First-principles data

| Crystal | Symmetry | System | Method | Remark | E_vac − EF [eV] |
|---|---|---|---|---|---|
| Cu1 Ni5(110) surface | No. 123 | 6.9 Å thick film | r²SCAN | - | 4.85 |
| B4 Fe1 Ta1(11-20) surface | No. 191 | 4.6 Å thick film | HSE06 | doubtful: the cells may be in different spin or electronic states, so their differences needn't come from the stated change | 5.01 |
| Y2Cr2CSi2 | C2/m | (100) surface, 8.5 Å film | r2SCAN+rVV10 | - | 3.80 |
| Mn1 Pt2 Sn4(0001) surface | No. 166 | 9.1 Å thick film | LDA | - | 4.11 |
| Hf1 La1 N3 Nb1(100) surface | No. 11 | 16.7 Å thick film | GGA-PBEsol | - | 3.06 |
| F1 S2 Sn1 Sr1(100) surface | No. 129 | 5.8 Å thick film | HSE06 | - | 5.11 |
| Ge1 Mo4 Si2 V1(101) surface | No. 140 | 8.6 Å thick film | HSE06 | - | 4.27 |
| Mo3 Nb1(0001) surface | No. 166 | 5.5 Å thick film | optB88-vdW | - | 4.15 |
| Ir1 Zn1 Zr2(001) surface | No. 11 | 12.2 Å thick film | SG4 | - | 3.04 |
| Mo4 V1(001) surface | No. 12 | 8.0 Å thick film | GGA-PBEsol | - | 4.04 |
| Cu5 Ni1(11-20) surface | No. 164 | 6.3 Å thick film | GGA-PBEsol | - | 4.58 |
| Ti3CuGa3 | C2/m | (100) surface, 9.8 Å film | MS1 | - | 3.82 |
| Ta3MnRu2 | - | (110) film, about 9 Å thick, with Fe for the outermost Mn | r²SCAN | - | 4.64 |
| Sr3Ca4Zn | P4/mmm | (110) surface, 11.0 Å film | LDA | - | 1.50 |
| Mo2 Ti2 V1(0001) surface | No. 166 | 13.5 Å thick film | r²SCAN | - | 3.53 |
| C3 Nb2 Ta1(100) surface | No. 129 | 4.7 Å thick film | HISS+SOC | - | 4.07 |